First-principles data

Pd$_3$Ni$_3$Zn$_2$N$_2$ (space group #99) by DFT (PBEsol) → density of states N(E) averaged over approximately E$_F$ ± 0.2 eV 0.609 states/eV per atom